Computed values

compound & symmetry & theory & remark & enthalpy of formation [eV/atom] \\
\hline
In4GaAs5 & R3m & PBEsol & - & -0.20 \\
Mg$_2$AlVO$_6$ & Cc, #9 & r2SCAN+rVV10 & doubtful: it includes the strain energy of another functional's geometry & -2.96 \\